Simulation summary

[one-shot HSE06 on r2SCAN+rVV10 orbitals and geometries] anatase TiO2 (100) (bulk I41/amd, free-standing slab, 8 cation layers), 2×1 supercell of 72 Å², on each face 2 O sites each replaced by 2 Cl (remark: not checked against measurements; these methods wrongly put other TiO2 phases below rutile): energy referenced to the bulk rutile-type (P42/mnm) phase and free HCl and H2O molecules at 0 K = -21.0 meV per cation, excess energy of the underlying bulk polymorph over bulk rutile (P42/mnm) = -90.5 meV per cation